Computed values

When the (11-20) surface of GeSi2 (P3m1) (5.9 Å film, hydrogen-capped) is calculated with GGA-PBE, the surface energy relative to the bulk and H2 molecules is 0.186 J/m². When the (110) diamond-cubic germanium surface (hydrogen-terminated film, 10.1 Å thick) is calculated with GGA-PBE, the surface energy relative to the bulk and H2 molecules is 0.380 J/m². When the (10-10) 2H-carborundum surface (hydrogen-terminated film, 10.7 Å thick) is calculated with GGA-PBE, the surface energy relative to the bulk and H2 molecules is -0.060 J/m². When the (11-20) trigonal ordered Si₀.₅Ge₀.₅ surface (#156) (hydrogen-terminated film, 6.0 Å thick) is calculated with r²SCAN, the surface energy relative to the bulk and H2 molecules is 0.215 J/m². We ran GGA-PBE on the (11-20) trigonal GeSi₅ surface (#156) (hydrogen-terminated film, 5.9 Å thick) and found that its surface energy relative to the bulk and H2 molecules is 0.152 J/m². We ran rSCAN on the (111) surface of diamond cubic Si (Fd-3m) (12.6 Å film, hydrogen-capped) (remark: doubtful: it includes the strain energy of another functional's geometry) and found that its surface energy relative to the bulk and H2 molecules is 0.099 J/m². We ran GGA-PBE on the (11-20) trigonal ordered Sn₀.₂₅Si₀.₇₅ surface (#156) (hydrogen-terminated film, 8.1 Å thick) (remark: doubtful: the reference from which the result counts may be unsound) and found that its surface energy relative to the bulk and H2 molecules is 0.094 J/m². When the (111) face of cubic C (carbon) (#227) (hydrogen-terminated film, 12.3 Å thick) is calculated with r2SCAN+D4 (remark: doubtful: it includes the strain energy of another functional's geometry), the surface energy relative to the bulk and H2 molecules is -0.797 J/m². When the (110) zinc-blende Sn₀.₅Ge₀.₅ surface (hydrogen-terminated film, 10.8 Å thick) is calculated with LDA (remark: doubtful: it includes the strain energy of another functional's geometry), the surface energy relative to the bulk and H2 molecules is 0.374 J/m². When the (11-20) trigonal Si₃Ge₂Sn surface (#156) (hydrogen-terminated film, 4.0 Å thick) is calculated with LDA (remark: doubtful: it includes the strain energy of another functional's geometry), the surface energy relative to the bulk and H2 molecules is 0.070 J/m². When the (11-20) trigonal ordered Ge₀.₂₅Si₀.₇₅ surface (#156) (hydrogen-terminated film, 5.8 Å thick) is calculated with GGA-PBE (remark: doubtful: it includes the strain energy of another functional's geometry), the surface energy relative to the bulk and H2 molecules is 0.181 J/m². We ran GGA-PBE on the (11-20) surface of Ge2Si (P3m1) (5.9 Å film, hydrogen-capped) (remark: doubtful: it includes the strain energy of another functional's geometry) and found that its surface energy relative to the bulk and H2 molecules is 0.250 J/m². We ran SCAN on the (010) orthorhombic ordered Si₀.₅Sn₀.₅ surface (#44) (hydrogen-terminated film, 11.1 Å thick) (remark: doubtful: it includes the strain energy of another functional's geometry) and found that its surface energy relative to the bulk and H2 molecules is 0.237 J/m². When the (11-20) trigonal Si₃GeSn₂ surface (#156) (hydrogen-terminated film, 6.3 Å thick) is calculated with LDA (remark: doubtful: it includes the strain energy of another functional's geometry), the surface energy relative to the bulk and H2 molecules is 0.038 J/m². We ran PET-MAD-S 1.6 (machine-learned potential) on the (100) monoclinic ordered Sn₀.₂₅Si₀.₂₅Ge₀.₅ surface (#12) (hydrogen-terminated film, 20.5 Å thick) and found that its surface energy relative to the bulk and H2 molecules is 0.327 J/m². We ran PET-OMat-S (machine-learned potential) on the (001) surface of SnGe3 (C2/m) (14.3 Å film, hydrogen-capped) and found that its surface energy relative to the bulk and H2 molecules is 0.521 J/m².